DFT results

[DFT (r2SCAN)] tetragonal Ti4GeSi in P4/mcc, No. 124: shear modulus = 105 GPa, Young's modulus = 253 GPa, Poisson ratio = 0.21, density = 5.12 g/cm³, hydrostatic bulk modulus = 144 GPa, universal anisotropy index = 0.18
[DFT (r2SCAN)] hexagonal MgCu3Zn2 in P6_3/mmc, No. 194: shear modulus = 46.4 GPa, Young's modulus = 121 GPa, Poisson ratio = 0.30, density = 7.04 g/cm³, hydrostatic bulk modulus = 97.8 GPa, universal anisotropy index = 0.14
[DFT (r2SCAN)] pyrite-type PdN2 in Pa-3: shear modulus = 41.1 GPa, Young's modulus = 103 GPa, Poisson ratio = 0.25, density = 7.02 g/cm³, hydrostatic bulk modulus = 67.5 GPa, universal anisotropy index = 0.11
[DFT (r2SCAN)] tetragonal Ta3Mn2Fe in P4/mmm, No. 123: shear modulus = 108 GPa, Young's modulus = 283 GPa, Poisson ratio = 0.30, density = 13.8 g/cm³, hydrostatic bulk modulus = 241 GPa, universal anisotropy index = 0.25
[DFT (r2SCAN)] tetragonal Ti3P in I-4, No. 82: shear modulus = 91.1 GPa, Young's modulus = 228 GPa, Poisson ratio = 0.25, density = 4.72 g/cm³, hydrostatic bulk modulus = 153 GPa, universal anisotropy index = 0.04; vs experiment: Ti3P (P42/n): density = 4.64 g/cm³ (X-ray)
[DFT (r2SCAN)] monoclinic Sr2Ir2In in C2/c, No. 15: shear modulus = 32.1 GPa, Young's modulus = 83.6 GPa, Poisson ratio = 0.30, density = 9.01 g/cm³, hydrostatic bulk modulus = 69.5 GPa, universal anisotropy index = 0.33
[DFT (r2SCAN)] monoclinic YScHg in P2_1/m, No. 11: shear modulus = 29.9 GPa, Young's modulus = 78.5 GPa, Poisson ratio = 0.31, density = 7.29 g/cm³, hydrostatic bulk modulus = 69.3 GPa, universal anisotropy index = 1.2
[r²SCAN+rVV10] tetragonal Ba2TaS4 in I4/mmm, No. 139: shear modulus = 35.6 GPa, Young's modulus = 91.6 GPa, Poisson ratio = 0.29, density = 5.39 g/cm³, hydrostatic bulk modulus = 70.9 GPa, universal anisotropy index = 0.68
[DFT (r2SCAN)] orthorhombic Sr2Pt5Au5 in Pmmm, No. 47: shear modulus = 53.7 GPa, Young's modulus = 143 GPa, Poisson ratio = 0.33, density = 14.9 g/cm³, hydrostatic bulk modulus = 137 GPa, universal anisotropy index = 0.26
[DFT (r2SCAN)] ScTiAg4 in P4/mmm: shear modulus = 32.3 GPa, Young's modulus = 88.2 GPa, Poisson ratio = 0.36, density = 8.19 g/cm³, hydrostatic bulk modulus = 109 GPa, universal anisotropy index = 15
[DFT (r2SCAN)] Mn3Al2B2 in Cmmm: shear modulus = 98.2 GPa, Young's modulus = 231 GPa, Poisson ratio = 0.18, density = 5.22 g/cm³, hydrostatic bulk modulus = 114 GPa, universal anisotropy index = 1.3
[DFT (r2SCAN)] monoclinic Ti4PTe5 in C2/m, No. 12: shear modulus = 37.1 GPa, Young's modulus = 90.4 GPa, Poisson ratio = 0.22, density = 6.02 g/cm³, hydrostatic bulk modulus = 53.0 GPa, universal anisotropy index = 0.20
[DFT (r2SCAN)] BaMg4Ag4 in I4/m: shear modulus = 14.0 GPa, Young's modulus = 37.9 GPa, Poisson ratio = 0.35, density = 4.91 g/cm³, hydrostatic bulk modulus = 42.9 GPa, universal anisotropy index = 1.8
[DFT (r2SCAN)] tetragonal WPt4 in I4/m, No. 87: shear modulus = 114 GPa, Young's modulus = 304 GPa, Poisson ratio = 0.33, density = 21 g/cm³, hydrostatic bulk modulus = 297 GPa, universal anisotropy index = 0.55
[DFT (r2SCAN)] orthorhombic Y2ScCuAl3Ge2 in Amm2, No. 38: shear modulus = 58.7 GPa, Young's modulus = 145 GPa, Poisson ratio = 0.24, density = 5.03 g/cm³, hydrostatic bulk modulus = 92.0 GPa, universal anisotropy index = 0.55
[r²SCAN+rVV10] t-selenium: shear modulus = 11.6 GPa, Young's modulus = 29.3 GPa, Poisson ratio = 0.26, density = 4.88 g/cm³, hydrostatic bulk modulus = 14.8 GPa, universal anisotropy index = 7.8; vs experiment: shear modulus = 9.2 GPa (trigonal, isotropic value for single-crystal data), Young's modulus = 23.4 GPa (hexagonal, isotropic average from single-crystal elastic constants, ultrasonics), Poisson's ratio = 0.27 (trigonal, isotropic value calculated from elastic data), density = 4.809 g/cm³ (gray, hexagonal), bulk modulus = 9.097 GPa